Simulation summary

According to DFT (r2SCAN), Nb2V (No. 139) has a frequency of the lowest Γ-point optical mode (negative values denote imaginary frequencies) of 168.3 cm-1.